Simulation summary

| crystal | symmetry | case | method | result |
|---|---|---|---|---|
| CInTaTi | P63mc | - | GGA-PBEsol | lowest optical-branch frequency at the BZ center (negative for an imaginary mode) 61.26 cm⁻¹; basal-plane ρ_e-ph at 300 K 21.78 uOhm cm; c-axis electron-phonon resistivity at 300 K 22.49 uOhm cm; electron-phonon coupling constant λ 0.224; mean free path of electrons at 300 K 13.64 nm |
| Co2Ge2Lu | I4/mmm | - | MACE-MPA-0 (machine-learned potential) | lowest optical-branch frequency at the BZ center (negative for an imaginary mode) 64.10 cm⁻¹ |
| HfSeTe | P3m1 | at 1.5 GPa | optB88-vdW | lowest optical-branch frequency at the BZ center (negative for an imaginary mode) 88.79 cm⁻¹ |
| CrB-type BV | Cmcm | uniaxial strain ε = -1.6% along [010] | r²SCAN | lowest optical-branch frequency at the BZ center (negative for an imaginary mode) 282.5 cm⁻¹ |
| HfO10Ta2W | P4mm | sheared by +3.6% between the [110] and [001] axes | GGA-PBEsol | lowest optical-branch frequency at the BZ center (negative for an imaginary mode) 28.62 cm⁻¹ |
| Mg3Rh2Cu | Cmmm | - | GGA-PBEsol | lowest optical-branch frequency at the BZ center (negative for an imaginary mode) 74.96 cm⁻¹ |
| LiGaTe2 | I4/mcm | - | HSE | lowest optical-branch frequency at the BZ center (negative for an imaginary mode) -119.4 cm⁻¹ |
| CdCl2FTl | P21/m | - | rVV10 | lowest optical-branch frequency at the BZ center (negative for an imaginary mode) 33.44 cm⁻¹ |